Simulation summary

## amorphous TiSi2O6, one HCl molecule, at one cell's lowest site, centred 2.96 Å from the nearest atom of the undisturbed glass, closest contact H to O 1.66 Å, at rest
r2SCAN+rVV10 results
remark: a learned potential made the glass; for the intact gas, which may also react with the glass
Bader charge of the molecule: -0.03 e
bond length in the molecule: 1.326 Å
largest displacement of an atom of the glass: 0.23 Å
strain energy of the glass: 0.09 eV